Computed values

| Crystal | Symmetry | System | Method | Remark | Result | measured |
|---|---|---|---|---|---|---|
| BaSrZrMnO6 | F-43m, No. 216 | - | LDA+U | not the ground state | theoretical band gap Eg 1.8 eV | - |
| SrHfPt | P4/nmm, No. 129 | - | PBEsol | - | V/N 26 Å³/atom | - |
| Sn2SiS4 | Cm | - | HSE06 | doubtful: the cells may differ in a second way, such as a distortion that only some of them made, so their differences needn't come from the stated change | theoretical band gap Eg 2.5 eV | Sn2SiS4 (monoclinic, P21/c): band gap 2.0 eV |
| (001)-oriented TiNi2Cu surface | Pmmn, No. 59 | 8.7-Å-thick slab | PBEsol | - | electronic density of states near the Fermi level (within about 0.2 eV) 0.667 states/eV per atom | - |
| GaAl5P3Sb3 | Pm, No. 6 | - | r2SCAN+rVV10 | - | theoretical largest gap near EF 0.718 eV; theoretical energy gap between occupied and unoccupied states 0.718 eV | - |
| (100)-oriented LaIr2Al2 surface | P4/nmm, No. 129 | 6.4-Å-thick slab | r²SCAN | - | electronic density of states near the Fermi level (within about 0.2 eV) 0.571 states/eV per atom | - |
| (001)-oriented Mg5Pd6Sn surface | P2/m, No. 10 | 13.2-Å-thick slab | PBEsol | - | electron work function 4.2 eV | - |
| Y6SiS5 | C2/m, No. 12 | - | r2SCAN+D3(BJ)-ATM | - | electronic density of states near the Fermi level (within about 0.4 eV) 0.359 states/eV per atom | - |
| MgBePbGeP4 | I-4, No. 82 | - | r²SCAN | - | formation enthalpy -0.2 eV per atom | - |
| (001)-oriented SrTeO4 surface | C2/c, No. 15 | 4.1-Å-thick slab | HSE06 | - | theoretical band gap Eg 3.3 eV | - |
| MgInGa4O8 | F-43m, No. 216 | - | PBEsol | - | reflectivity at 589 nm 2.865 %; real part of the complex refractive index at 589 nm 1.212; extinction coefficient k at 589 nm 0.313; real part of the complex refractive index at 193 nm 2.170; extinction coefficient k at 193 nm 0.498 | - |
| (10-10)-oriented Fe5Si surface | P-3m1, No. 164 | 13.6-Å-thick slab | HSE06 | - | net magnetic moment μ 2.3 μ_B/atom | - |
| Al4NP3 | R3m | (11-20) surface, 5.5 Å film | optB88-vdW | - | electron affinity χ 4.8 eV | - |
| Mo3Al2C | P4132 | - | SevenNet-l3i5 (machine-learned potential) | - | formation enthalpy -0.2 eV per atom | - |
| YAl6 | P4/nbm | - | HSE06 | - | electronic density of states near the Fermi level (within about 0.4 eV) 0.217 states/eV per atom | - |
| (110)-oriented NbMnRuIr surface | F-43m, No. 216 | 4.4-Å-thick slab | vdW-DF | - | net magnetic moment μ 0.9 μ_B/atom | - |
| (010)-oriented LiC2HO2 surface | P-1, No. 2 | 14.1-Å-thick slab | PBEsol | - | electron affinity χ 3.3 eV | - |
| orthorhombic CaZrO3 | - | gadolinium dopant on a calcium site, 1 out of 8 | PBEsol | doubtful | M_tot per cell 6.271 Bohr magnetons; largest on-site spin moment 6.662 Bohr magnetons | - |
| ordered HgGe0.5Si0.5P2 | I-4, No. 82 | - | BEEF-vdW | - | formation enthalpy 0.1 eV per atom | - |
| CaCuF5 | P-1, No. 2 | europium dopant on a calcium site, 1 out of 4 | PBEsol | not the ground state; doubtful: the cells may be in different spin or electronic states, so their differences needn't come from the stated change | unit-cell parameter a 5.476 Å; b 5.476 Å; c-axis length 7.707 Å; volumetric strain based on volume per atom 1.350 % | - |
| 2H-ZnS | - | antimony dopant on a zinc site, 5.56% Sb-doped | PBEsol | - | M_tot per cell 0.996 Bohr magnetons; largest on-site spin moment 0.233 Bohr magnetons | - |
| In7P2As2Sb3 | R3m, No. 160 | gallium dopant on an indium site (site 6 of 7), 3.57% Ga-doped | HSE06 | - | theoretical energy gap between occupied and unoccupied states 0.000 eV | - |
| Co4Cu | R-3m | (10-11) surface, 8.5 Å film | PBEsol | - | mean nearest-neighbour distance 2.373 Å; z_max − z_min of the slab's atomic positions 7.714 Å; closest atom–atom distance 2.333 Å | - |
| Sr3Ca4Zn | P4/mmm, No. 123 | - | PET-MAD-S 1.6 (machine-learned potential) | without LO-TO splitting | highest phonon wavenumber at q = 0 (without LO–TO splitting) 164 cm^-1 | - |